Calculated properties

compound, space group, case, theory, result
tetragonal Zn₂CuHf₃, P4/mmm, -, r2SCAN+rVV10, density of states within about 0.2 eV of the Fermi level 0.826 states/eV per atom
zinc-blende BeSe, F4̄3m, "+2.4% biaxial strain in the (111) plane, other dimensions held", GFN1-xTB (tight binding), "energy relative to the unstrained cell 13.50 meV/atom; mean in-plane stress, positive in tension 5.016 GPa"